First-principles data

Zn2SiF8 (space group C2/m)
functional: HSE06
cell volume per atom: 11 Å³/atom